Simulation summary

hexagonal GaN, Zn_Ga–Liᵢ complex, charge 0, atom: Li with 5 N at 1.93 to 2.50 Å, 1 Zn at 2.24 Å and 5 Ga at 2.32 to 2.50 Å, part of the defect by r2SCAN ΔSCF (remark: such values missed their lab check, which had only other elements) => Li 1s XPS chemical shift vs. Li on the Ga site (q = -2) 3.42 eV, Li 1s BE shift due to initial-state effects, relative to the Li-on-Ga defect at q = -2 3.85 eV, core-hole screening contribution to the Li 1s binding-energy shift with respect to substitutional Li_Ga with charge -2 -0.43 eV